Calculations on Mg4N2HF (space group Imma, no. 74) with LC-ωPBE (remark: doubtful: it includes the strain energy of another functional's geometry) yield a mixing energy relative to Mg2NF and Mg2NH in the Fd-3m structure of 3.566 meV/atom.